Computed values

- MgCdHg2Se4 in I-42m, -1.6% uniaxial strain along [100]: DFT (r2SCAN) energy relative to the unstrained cell 0.521 meV/atom, uniaxial stress, positive in tension -0.357 GPa